First-principles data

We ran r²SCAN+rVV10 on a 4-atom Sn cluster on monolayer MoSe2 (lowest flat-lying form) (remark: the flat form isn't level) and found that its minimum Sn–Sn distance within the cluster is 2.81 angstrom, its shortest adsorbate–Se(surface) distance is 2.89 angstrom, its total Bader charge of the cluster is 0.21 e, its net Hirshfeld spin moment of the cluster is 0.0 μ_B and its adhesion energy of the cluster to the support, without cluster relaxation energy (positive = attractive) is 0.98 eV.

When an In atom (neighbours O at 2.02, 2.08, 2.18 and 2.49 Å; H at 1.78 Å; nearest metal In at 3.12 Å; 1.78 Å from the defect) at interstitial H (charge -1; as H on metal; nearest metals In at 1.8 Å, In at 2.0 Å, Ga at 2.8 Å, Ga at 2.8 Å and In at 3.2 Å) in amorphous oxide of In and Ga in the atomic ratio 1:5 is calculated with r²SCAN ΔSCF (remark: not checked against measurements; a learned potential made the glass; usually not the lowest form at this charge; includes a lasting rearrangement of the glass; without the cell's charged background, about 0.2 eV higher per unit of positive charge), the In 3d core-level binding energy shift relative to the In average in the defect-free film is 0.03 eV.

We ran RPBE//rev-vdW-DF2 on decomposition of Si$_2$H$_6$* to SiH$_3$SiH$_2$* + H* on Ni/Si-terminated NiSi(111) preloaded with 1.9 (Cp)/nm² (1.54 nm² cell) (remark: getting through the layer probably has a higher barrier) and found that its activation energy of the reverse reaction from the separately adsorbed products is 1.52 eV and its apparent activation barrier, referenced to the gas-phase reactant is 0.43 eV.

We ran DD-PBE0 on r²SCAN geometries on Ge interstitial in a-Si$_4$O$_5$N$_2$ (charge 0, mean over cells' lowest sites) (remark: not checked against measurements; a learned potential made the glass) and found that its E$_{sol}$ (ref. free Ge atom) is -2.38 eV.

When the reaction La(SCH3)* + 2 Cl* → La vacancy + LaCl2(SCH3)(g) at a top La atom (originally bonded to 8 Cl) on (10$\bar{1}$0) facet of LaCl$_3$ (1.96 nm² cell) is calculated with ωB97M-V//r²SCAN+rVV10 (remark: not checked against measurements), the energy to desorb the etch product is 5.89 eV.

We ran optB88-vdW//rev-vdW-DF2 on (CH$_3$)$_3$CNH$_2$* dissociation to CH$_3$C(CH$_2$)(CH$_3$)NH$_2$* and H* on the Mo(110) surface with 2.3 preadsorbed EtCp ligands per nm² (1.75 nm² cell) (remark: the same calculation in rev-vdW-DF2 missed its lab check on clean surfaces' barriers; any barrier to entering the layer is left out) and found that its apparent activation barrier, referenced to the gas-phase reactant is -0.03 eV.

We ran PBE0-D3(BJ)//ωB97X-D3(BJ) on gaseous Sb(tBu)Cl2 (name: (tert-butyl)dichloroantimony) (remark: not checked against measurements) and found that its vertical ionisation energy (VIE) is 8.83 eV, its adiabatic ionization potential is 8.28 eV, its electron affinity (adiabatic) is 1.45 eV and its vertical detachment energy of the anion is 2.94 eV.

When the reaction SbH* → Sb* + H* (decomposition of an adsorbed fragment; the group's H moves to a surface Ge atom that is bonded to its site) bridging neighbouring atoms of two dimers in one row (Ge and Ge) on Ge-capped Si(001)-(2×1) surface, otherwise clean (2.36 nm² cell) is calculated with r²SCAN+rVV10, the Δμ$_z$ per cell at the TS relative to the surface before reaction (z along the outward normal) is 0.02 e Å, the Hirshfeld (stockholder) charge of the reacting Ge atom in the transition structure is 0.07 e, the Hirshfeld (stockholder) charge of the reacting Sb atom in the transition structure is 0.18 e and the Hirshfeld (stockholder) charge of the reacting H atom in the transition structure is -0.07 e.

When Ga on Ge's site in alpha-quartz GeO2 [P3121] (with the pure elements as reservoirs) is calculated with HSE06 hybrid DFT (remark: not converged with the cell's size; not checked against measurements), the formation energy in the +3 charge state with the Fermi level at the valence band maximum is -1.97 eV.

We ran ωB97M-V/SMD//B3LYP-D4 on the aqueous cleavage of the Si-H bond of Si(OSiH3)3-H (a cluster model of silicon's native oxide) by water (helped by ethylenediamine) (3 further explicit waters, etchant at 1 mol/L, associative path) (remark: this method missed its lab check) and found that its relative Gibbs energy of the intermediate adduct (25 °C, separated reactants taken as zero) is 23.8 kJ mol⁻¹.

We ran r²SCAN+rVV10 on La dopant on the Hf site at the 180° (010) domain wall in orthorhombic Pca2_1 HfO$_2$ (with the tetragonal pattern reversed and the polar layers in register, which is locally Pbca, at -2% biaxial strain across the polar axis, charge -1, defect at (0, 0, 0) of the non-polar parent's cell, one defect per 52 Å² of wall) and found that its shortest lanthanum bond at the most stable domain-wall position is 2.21 angstrom, its net Bader charge of La at its preferred position at the wall is 2.13 e, its distance from La to its nearest bonded neighbour in the preferred domain is 2.20 angstrom and its Q$_B$(La), lower-energy domain is 2.13 e.

We ran rev-vdW-DF2 on SiHI2 adsorbed on Ru/Si-terminated CsCl-type RuSi(110) precovered with 2.1 tmm per nm² (0.97 nm² cell, tmm: trimethylenemethane) (remark: this method missed its lab check on clean surfaces) and found that its reaction energy to form it from the gases HI, SiH$_4$ and H$_2$ is -3.43 eV and its weakening of adsorption relative to the clean surface (positive if weaker) is 0.07 eV.

When a surface Ti atom (bonded to 9 Ti, and to 2 Cl of the adsorbate; 0.1 Å above the adsorbate-free surface's top heavy atom; one of 2 alike) beside the adsorbed product of the step MoCl5 → MoCl4* + Cl* on pristine titanium (0001) substrate (coverage 0.84 per nm²) is calculated with r²SCAN ΔSCF on r²SCAN+rVV10 geometries (remark: its lab check passed, but had no case like this; the product may have lower forms), the Ti 2p3/2 binding energy (referenced to the Fermi level, calibrated to one measured line) is 453.83 eV, the Ti 2p3/2 core-level shift with respect to the substrate line is 0.10 eV, the Ti 2p3/2 core-level shift excluding final-state screening, relative to the same line of the substrate is 0.29 eV and the screening component of the substrate-referenced titanium 2p3/2 binding-energy shift is -0.19 eV.

When an In atom (with a share of the trapped electrons; neighbours O at 2.12, 2.14, 2.20 and 2.25 Å; H at 1.80 Å; nearest metal In at 3.10 Å; 1.8 Å from the defect) at an O vacancy with one H 2.6 Å away (charge -1; as H on metal; the missing O was bonded to 2 In and 1 Ga; the metals nearest to the vacant site are Ga at 1.6 Å, In at 1.9 Å, In at 2.0 Å, Ga at 3.6 Å and In at 3.7 Å) in amorphous oxide of In and Ga in the atomic ratio 1:1 is calculated with r²SCAN ΔSCF (remark: not checked against measurements; a learned potential made the glass; metals trap two of the electrons, and in HSE06 such forms are almost never as stable as charge +1; without the cell's charged background, about 0.2 eV higher per unit of positive charge), the In 3d core-level binding energy shift relative to the In average in the defect-free film is -0.54 eV.

When the reaction Ge2H5* + H* → GeH2* + GeH4(g) (elimination from an adsorbed fragment; the group's GeH3 leaves with the other site's H, and its Ge atom bonds to that site) at the two atoms of one dimer (Si-Ge2H5 and Si-H) on otherwise H-passivated Si(001)-(2 × 1) surface (2.36 nm² cell) is calculated with RPBE//r²SCAN+rVV10 (remark: not checked against measurements; a higher saddle may lie on the way; other bonds change too; the saddle covers only part of the step), the ΔE‡_rev (adsorbed products → TS) is 1.00 eV.

We ran optB88-vdW//rev-vdW-DF2 on the reaction NiCpN* → NiN* + (Cp)* on Al-terminated NiAl(100) (remark: the same calculation in rev-vdW-DF2 missed its lab check; no saddle, and the path may rise further) and found that its ΔE$_{max}$ of the proposed path vs. adsorbed reactant is 0.27 eV.

We ran HSE06-D3(BJ) on r²SCAN+rVV10 geometries on one Br atom on free-standing monolayer h-BN with a four-atom hole (one N and its three neighbours) whose 6 rim atoms each carry one H (where it lands) and found that its net magnetic moment is 1 μ_B and its calculated gap between the highest occupied and lowest unoccupied states at Γ for a sheet supercell of 74 atoms is 1.25 eV.

We ran optB88-vdW//rev-vdW-DF2 on the reaction Al(dmap)Cl2* → AlCl2* + dmap* on Al/Cu-terminated η2-CuAl(001) (axes b < c < a) (dmap: 1-dimethylamino-2-propoxide) (remark: this method puts whole depositions too far uphill) and found that its ΔE of reaction with adsorbates at infinite separation is 0.33 eV.

When Pt on Zr's site in monoclinic ZrO2 [P21/c] (net spin 1 μB at charge -3 and 0 μB at charge -4, in a metastable form at charge -4) is calculated with r2SCAN meta-GGA (remark: one charge is never the lowest (negative U); it has rearranged away from the named sites; the host also self-traps holes; from an extrapolated curve; such barriers missed their lab check, and real ones can be far lower), the height of the crossing point above the initial-state minimum in the configuration coordinate diagram, hole capture at q = -4 is 1.90 eV and the nonradiative hole capture barrier in the Marcus approximation, charge state -4 before capture is 1.01 eV.

We ran r²SCAN-D4//ωB97X-D3(BJ) on the gas-phase protolysis SiH2I2 + CH3C(O)OH → SiHI2OC(CH3)(O) + H2 (remark: the same calculation in ωB97M-V missed its lab check on activation energies) and found that its activation enthalpy ΔH‡ at 298 K for the singlet pathway from isolated reactants is 50.0 kJ mol⁻¹.

We ran detailed balance with unit sticking on rev-vdW-DF2 on CF$_2$O* on Rh(100) (remark: this method missed its lab check on binding energies; some starts fell apart, so it may be short-lived) and found that its lg(k$_{des}$/s⁻¹) at T = 200 °C is 9.5, its lg(k$_{des}$/s⁻¹) at T = 300 °C is 10.8 and its lg(k$_{des}$/s⁻¹) at T = 400 °C is 11.7.

When an N atom (bonded to 2 C and Hf, and to Ti of the surface; one of 3 alike) of intact adsorbed Hf(NEtMe)4 on clean TiN(100) surface (coverage 0.56 per nm²) is calculated with PBEsol ΔSCF on r²SCAN+rVV10 geometries (remark: not checked against measurements; the hole is probably overscreened in this small cell), the core-level N 1s binding-energy shift (relative to N bonded to 2 C and Hf in gaseous Hf(NEtMe)4, after adding the adsorbate-free surface's work function) is -0.83 eV.

When a free-standing (101) film of 6 cation layers cut from rutile (P42/mnm) TiO2 (2×1 cell, with 1 × (O replaced by 2 Cl) on each face per 50 Å² cell) is calculated with r²SCAN+rVV10 (remark: not checked against measurements), the deviation of the cation interplanar spacing d_1,2 from its bulk value (planes indexed from the surface, averaged over the two film surfaces) is -1.0 %, the deviation of the cation interplanar spacing d_2,3 from its bulk value (planes indexed from the surface, averaged over the two film surfaces) is 1.1 % and the deviation of the cation interplanar spacing d_3,4 from its bulk value (planes indexed from the surface, averaged over the two film surfaces) is -0.3 %.

When diffusion of interstitial oxygen in molybdenum monophosphide [P$\bar{6}$m2, no. 187] (in the fastest direction, nearly isotropic, under 1 bar each of H2O and H2, as if the solution stayed dilute and no compound formed) is calculated with r²SCAN + harmonic transition-state theory (remark: not checked against measurements), the common logarithm of the permeability coefficient in atoms per metre per second at 100 °C is -45.3, the common logarithm of the permeability coefficient in atoms per metre per second at 400 °C is -15.8 and the common logarithm of the permeability coefficient in atoms per metre per second at 800 °C is -2.0.